Computed values

Y₇ScO₁₂ (yttrium scandium oxide) (space group C2/c), (11-1) surface plane
functional: r²SCAN
surface energy: 1.04 J/m²

SrSn5As4 (space group P2/m), (102) surface
functional: r²SCAN
surface energy: 0.33 J/m²

Lu-Ru-Al compound Lu₂RuAl (space group Amm2), (001) surface plane
functional: r²SCAN
surface energy: 1.09 J/m²

ThTaN₃ (thorium tantalum nitride) (space group R3c), (10-14) surface plane
functional: r²SCAN
surface energy: 1.72 J/m²

Ba2CaMoO6 (space group Fm-3m), (210) surface
functional: r²SCAN
surface energy: 1.03 J/m²

La₂TiVO₆ (lanthanum titanium vanadium oxide) (space group P2₁/c), (11-3) surface plane
functional: r2SCAN+U
surface energy: 1.29 J/m²

Hf-Ni-Pd compound Hf₄Ni₃Pd₉ (space group P-6m2), (10-11) surface plane, spin polarization neglected
functional: r²SCAN
surface energy: 2.06 J/m²

CuIn3P2Te2 (space group P-4m2), (001) surface
functional: r2SCAN+rVV10
remark: may be polar
surface energy: 1.03 J/m²

Ba₃₁CaTi₇SiN₃₂ (space group P1), (010) surface plane
functional: r²SCAN
remark: perhaps lowered by a distortion
surface energy: 0.58 J/m²

Nb₆O (niobium oxide) (space group P4₂/mnm), (110) surface plane
functional: r²SCAN
surface energy: 2.39 J/m²

BYF (space group C2/m), (001) surface plane
functional: r²SCAN
surface energy: 0.63 J/m²

MgScInS4 (space group P-4m2), (001) surface
functional: r2SCAN+rVV10
remark: may be polar
surface energy: 0.83 J/m²